Simulation summary

With RPA on RPBE's orbitals, for r2SCAN+rVV10's lowest face, we obtain for Th<sub>3</sub>TlC in Pm-3m a surface energy by the RPA of 1.21 J/m².

With RPA on RPBE's orbitals, for rev-vdW-DF2's lowest face, we obtain for Zr<sub>3</sub>Te<sub>2</sub> in I4/mmm a surface energy by the RPA of 0.20 J/m².

Calculations on LiIrAl<sub>2</sub> in Fm-3m with RPA on RPBE's orbitals, for r2SCAN's lowest face yield a surface energy by the RPA of 1.46 J/m².

Calculations on ScPd<sub>3</sub>Au<sub>2</sub> in Cmmm with RPA on RPBE's orbitals, for r2SCAN's lowest face yield a surface energy by the RPA of 1.48 J/m².

Calculations on Nb in Im-3m with RPA on RPBE's orbitals, for r2SCAN's lowest face yield a surface energy by the RPA of 2.49 J/m².